Computed values

Calculations on Ba3Ga2SnSi (space group #44) with r2SCAN yield a Ba 5d PDOS at EF (states/eV/Ba atom) of 0.46, a Ga 4s PDOS at EF (states/eV/Ga atom) of 0.034, a Ga 4p PDOS at EF (states/eV/Ga atom) of 0.21, a Sn 5s PDOS at EF (states/eV/Sn atom) of 0.005, a Sn 5p PDOS at EF (states/eV/Sn atom) of 0.14 and a Si 3p PDOS at EF (states/eV/Si atom) of 0.15.
Calculations on CaPd6Au2 (space group P42/mnm) with r2SCAN yield a Ca 3d PDOS at EF (states/eV/Ca atom) of 0.093, a Pd 4d PDOS at EF (states/eV/Pd atom) of 0.94 and an Au 5d PDOS at EF (states/eV/Au atom) of 0.20.
Calculations on Ce4ON3 (space group #65) with r2SCAN yield a Ce 5d PDOS at EF (states/eV/Ce atom) of 0.26, a Ce 4f PDOS at EF (states/eV/Ce atom) of 0.76, an O 2p PDOS at EF (states/eV/O atom) of 0.016 and a N 2p PDOS at EF (states/eV/N atom) of 0.026.
With r2SCAN, we obtain for Mg3Rh3Bi (space group #166) a Rh 4d PDOS at EF (states/eV/Rh atom) of 0.65, a Bi 6s PDOS at EF (states/eV/Bi atom) of 0.098 and a Bi 6p PDOS at EF (states/eV/Bi atom) of 0.34.